EuPt4Ag (F-43m) by r2SCAN => ⟨V_Bader⟩(Eu) 16.6 Å3, ⟨V_Bader⟩(Pt) 18.7 Å3, ⟨V_Bader⟩(Ag) 17.7 Å3
ZrWFe4 (F-43m) by r2SCAN => ⟨V_Bader⟩(Zr) 12.9 Å3, ⟨V_Bader⟩(W) 19.2 Å3, ⟨V_Bader⟩(Fe) 12.8 Å3
Y3CuSe6 (P21/m) by r2SCAN => ⟨V_Bader⟩(Y) 15.1 Å3, ⟨V_Bader⟩(Cu) 13.6 Å3, ⟨V_Bader⟩(Se) 28.9 Å3
Pt4Cu7 (P1) by r2SCAN => ⟨V_Bader⟩(Pt) 16.9 Å3, ⟨V_Bader⟩(Cu) 10.9 Å3
Sr4Sn3O10 (I4/mmm) by r2SCAN => ⟨V_Bader⟩(Sr) 16.9 Å3, ⟨V_Bader⟩(Sn) 9.2 Å3, ⟨V_Bader⟩(O) 14.2 Å3
CePd2Ge (Pnma) by r2SCAN => ⟨V_Bader⟩(Ce) 20.4 Å3, ⟨V_Bader⟩(Pd) 20.1 Å3, ⟨V_Bader⟩(Ge) 17.2 Å3
disodium ditungstate (Cmc21) by r2SCAN => ⟨V_Bader⟩(Na) 8.4 Å3, ⟨V_Bader⟩(W) 8.9 Å3, ⟨V_Bader⟩(O) 14.7 Å3
MgRh2 (P63/mmc) by r2SCAN => ⟨V_Bader⟩(Mg) 6.0 Å3, ⟨V_Bader⟩(Rh) 20.6 Å3